the reaction Ru(C6H6)(chd)* → Ru(cyclo[CH2CHCHCHCHCH])(C6H6)* + H* on Ru(0001) precovered with 5.0 O per nm² (1.59 nm² cell, chd: 1,3-cyclohexadiene) was studied in rev-vdW-DF2, where its dTS(C-H), breaking bond equals 1.62 Å, its rigid-slab imaginary frequency at the first-order saddle point, given as a positive number equals 782 cm-1, its net atomic Bader charges summed over the adsorbate in the transition state equals 0.11 e and its zero-point energy correction to the forward activation energy equals -0.19 eV.